LAK on r²SCAN geometries run on a-InGaZnO4 model prepared by cooling at 270 K/ps, In atom (bonded to 6 O; 3.55 Å from the defect) at an O vacancy holding one H (charge -1; as H on metal; the missing O was bonded to 2 In, 1 Ga and 1 Zn; nearest metals Ga at 1.8 Å, Zn at 1.9 Å, In at 2.3 Å, In at 3.5 Å and In at 3.6 Å) (remark: such values missed their lab check, which had only other elements; a learned potential made the glass; metals trap two of the electrons, and in HSE06 such forms are almost never as stable as charge +1; includes a lasting rearrangement of the glass) finished: QCC C_Q for In-115 = 113 MHz